DFT results

PET-OMat-S (machine-learned potential) gives Co substituting for Mn in MnRh2Al (space group Fm-3m) (1 in 8) a substitution energy of 1.08 eV.

DFT-HSE06 predicts that a lutetium atom occupying a strontium lattice site (Lu_{Sr}) (site 3 of 3) in O3 Si1 Sr1 (space group P-1) (1 out of 6) (remark: doubtful: it includes the strain energy of another functional's geometry) has a substitution energy of 1.70 eV.

DFT-PBEsol predicts that Pb substituting for Sb (next to 2 Y and 4 Zr) in Y2ZrSb3 (space group I4/mmm) (1 in 15) has a substitution energy of 0.95 eV.

DFT-PBEsol predicts that a zinc atom occupying a gallium lattice site (Zn_{Ga}) (site 1 of 6) in Ga6 In1 P7 (space group R3m) (1 out of 18) (remark: doubtful: it relaxed to a cell whose proportions differ from the given one's by over 8%) has a substitution energy of 0.76 eV.

vdW-DF-cx predicts that Hg substituting for In in ZnIn2 (space group Fm-3m) (1 in 16) (remark: doubtful: it includes the strain energy of another functional's geometry) has a substitution energy of -0.09 eV.

MACE-MPA-0 (machine-learned potential) gives a germanium atom occupying a silicon lattice site (Ge_{Si}) (4-fold site) in Ni1 Si2 Zr2 (space group C2/m) (1 out of 12) a substitution energy of 0.44 eV.

PET-OMat-S+D3(BJ) (machine-learned potential) predicts that a tellurium atom occupying a germanium lattice site (Te_{Ge}) in stannite Cu2HgGeS4 (1 out of 4) has a substitution energy of 2.35 eV.

DFT-PBEsol predicts that a palladium atom occupying a ruthenium lattice site (Pd_{Ru}) in Ga2 La1 Ru2 (space group I4/mmm) (1 out of 10) has a substitution energy of -1.55 eV.

OFR2 predicts that Mg substituting for Ga (site 2 of 3) in In2Ga3P3As2 (space group Cm) (1 in 9) (remark: doubtful) has a substitution energy of 0.11 eV.

DFT (LDA) predicts that Pt substituting for Ni in Ta2Rh5Ni (space group Pbam) (1 in 4) (remark: doubtful: it includes the strain energy of another functional's geometry) has a substitution energy of -0.65 eV.

vdW-DF2 gives an yttrium atom occupying a hafnium lattice site (Y_{Hf}) in Al5 Cr2 Hf1 (space group C2/m) (1 out of 4) (remark: doubtful: it includes the strain energy of another functional's geometry) a substitution energy of -1.77 eV.

r²SCAN+SOC predicts that a gold atom occupying a germanium lattice site (Au_{Ge}) in Ge3 Ti5 (space group P63/mcm) (1 out of 12) (remark: doubtful: it includes the strain energy of another functional's geometry) has a substitution energy of 1.19 eV.

DFT-r2SCAN predicts that a platinum atom occupying a palladium lattice site (Pt_{Pd}) (next to 8 Pd and 4 Ta) in Pd6 Ta1 Te1 (space group P4/mmm) (1 out of 24) has a substitution energy of -0.33 eV.

optB88-vdW gives a tellurium atom occupying a selenium lattice site (Te_{Se}) in Hf1 Se6 Sn2 (space group R-3) (1 out of 24) (remark: doubtful: it includes the strain energy of another functional's geometry) a substitution energy of 0.32 eV.

SOGGA11 predicts that a silver atom occupying a magnesium lattice site (Ag_{Mg}) (next to 2 Au, 4 Mg and 6 Pt) in Au1 Mg6 Pt5 (space group P2/m) (1 out of 12) (remark: doubtful: it includes the strain energy of another functional's geometry) has a substitution energy of 1.36 eV.

DFT-PBEsol predicts that Pb substituting for Bi in Pd2AuBi (space group Fm-3m) (1 in 8) (remark: doubtful) has a substitution energy of -0.14 eV.